Calculated properties

* Pt3Sn2Ge2 [C2/m]: r²SCAN closest Pt–Ge contact distance 2.46 Å, closest Pt–Sn contact distance 2.74 Å
* monoclinic CoPd₃Ge₄ [No. 6]: r²SCAN closest Co–Ge contact distance 2.40 Å, closest Pd–Ge contact distance 2.41 Å
* monoclinic CaNTe [No. 14]: r2SCAN+rVV10 b-axis hole effective mass 0.25 m₀, effective mass of holes in the c direction 0.82 m₀, m_h* (⊥ bc plane) 3.2 m₀
* rhombohedral Sc₃HfCo₈ [No. 160]: r²SCAN plasma frequency ω_p 3.02 eV, Fermi-surface rms average of v_F 2.20 ×10⁵ m/s, bulk resistivity × electron mean free path 14.0 ×10⁻¹⁶ Ω m², ħω_p,min 2.78 eV, Drude plasma energy (maximum over directions) 3.14 eV, figure of merit ρλ along the optimal transport axis 13.2 ×10⁻¹⁶ Ω m²
* orthorhombic ZrTiW [No. 74]: r²SCAN imaginary part of the dielectric constant due to interband transitions at 3 eV 21, imaginary part of the dielectric constant due to interband transitions at 5 eV 12
* monoclinic Sr₂Mg₃F₁₀ [No. 12]: r²SCAN E_g (r2SCAN, no SOC) 7.91 eV
* K2SbO2(PO4) [Pnma]: r²SCAN band-gap shift per unit pressure 73.6 meV/GPa, computed volumetric deformation potential of the energy gap -3.03 eV, computed derivative of the smallest direct gap with respect to ln V -3.03 eV, incompressibility K 41.2 GPa
* LiCu3TiSe4 [P-43m]: r²SCAN electron density-of-states effective mass 3.4 m₀, N_C (300 K) 1.5e+20 cm^-3, energy separation between the two lowest conduction bands 0.34 eV, hole effective mass 0.83 m₀, density of states effective mass of holes 1.8 m₀, 300 K effective density of valence-band states N_V 6.2e+19 cm^-3
* tetragonal Ta₂NbRh₃ [No. 123]: r²SCAN R at λ = 450 nm 59 %, R at λ = 550 nm 61 %, R at λ = 633 nm 56 %, R at λ = 650 nm 55 %
* orthorhombic LaNiAu₂ [No. 63]: r²SCAN elastic modulus c11 153 GPa, elastic modulus c12 86.4 GPa, elastic modulus c13 102 GPa, elastic modulus c22 149 GPa, elastic modulus c23 80.5 GPa, elastic modulus c33 160 GPa
* tetragonal K₂MgSnS₄ [No. 82]: r2SCAN+rVV10 average Bader volume per K atom 22.1 Å3, average Bader volume per Mg atom 6.6 Å3, average Bader volume per Sn atom 18.3 Å3, average Bader volume per S atom 37.3 Å3
* Ni3InTe2 [I4/mmm]: r²SCAN density of states at the Fermi level 0.46 per eV per atom
* Sc2Ni3Ru [P63/mmc]: r²SCAN perceptual lightness L* 82, a* (CIELAB colour) 1, color parameter b* 2, CIELAB chroma 2
* monoclinic Cu₂NiPaO₆ [No. 15]: r2SCAN+U energy above the convex hull 89 meV atom⁻¹, density 7.76 g/cc, formation energy with SOC -1.880 eV atom⁻¹
* orthorhombic ErRh₃Si₂ [No. 74]: r²SCAN unscreened intraband plasma energy 2.61 eV, minimum unscreened ħω_p over polarizations 1.72 eV, energy of the lowest-lying plasmon 19.83 eV, percentage of solar radiation absorbed by an opaque slab 46 %, visible transmittance T_vis at a film thickness of 10 nm 23 %, width of the hyperbolic frequency range 0.00 eV
* monoclinic Sr₂ZnSbP [No. 11]: r2SCAN+rVV10 electron band mass 0.63 m₀
* orthorhombic Ca₃WO₅Cl₂ [No. 62]: r²SCAN energy above the convex hull 0.0 meV atom⁻¹, energy of cohesion 5.77 eV atom⁻¹, density 4.11 g/cc, formation energy with SOC -2.949 eV atom⁻¹
* orthorhombic Rb₂CoPdO₄ [No. 38]: r2SCAN+U average volume per atom 20.5 Å^3/atom
* monoclinic ZnSn₃(P₂O₇)₂ [No. 14]: HSE computed smallest valence-to-conduction band separation at the same k-point 3.05 eV, computed E_g^SOC 2.88 eV, computed smallest same-k valence-to-conduction gap with SOC 3.01 eV
* tetragonal AgAlI₄ [No. 82]: r2SCAN+rVV10 closest Al–I contact distance 2.55 Å, closest Ag–I contact distance 2.83 Å
* hexagonal EuYSi₄N₇ [No. 186]: r²SCAN shear elastic modulus 109 GPa, elastic modulus (E) 274 GPa, negative ratio of transverse to axial strain 0.25, density 4.89 g/cc, incompressibility K 185 GPa, universal anisotropy index A^U 0.00
* orthorhombic Fe₃OF₅ [No. 31]: r2SCAN+U formation energy per atom -2.38 eV atom⁻¹
* La2HBr3 [C2/m]: r2SCAN+rVV10 shifted to the HSE06 gap long-wavelength limit of the optical refractive index n_∞ 3.04, clamped-ion dielectric permittivity ε(∞) 9.23, optical constant n at 589 nm 1.70, long-wavelength Δn 0.709, refractive-index anisotropy at 589 nm 1.325, direct optical absorption onset E_onset at 1 μm⁻¹ 0.65 eV
* rhombohedral TlSn(SO₄)₂ [No. 148]: r²SCAN energy above the convex hull 62 meV atom⁻¹, energy of cohesion 4.22 eV atom⁻¹, density 4.76 g/cc, formation energy with SOC -1.370 eV atom⁻¹